Computed values

1. N* on Ru(10-10), the most weakly bound atom of an adsorbed layer of 10.1 N atoms/nm² (7 per cell), with the others left on the surface, most stable site: rev-vdW-DF2 (remark: metastable, as a structure with two adatoms bonded lies lower) height of the nitrogen atom over the uppermost atoms of the pristine surface 0.98 angstrom, shortest d(N–Ru) 1.86 angstrom, shortest distance from this nitrogen atom to another nitrogen atom of the layer 2.79 angstrom, Bader effective charge of N -0.75 e